## tetragonal Sc$_{4}$MgPd$_{5}$ (space group P4/mmm, No. 123)
r2SCAN meta-GGA results
orbital-resolved DOS at E$_{F}$ for Sc 3d (eV⁻¹ per Sc atom): 0.63
orbital-resolved DOS at E$_{F}$ for Pd 4d (eV⁻¹ per Pd atom): 0.16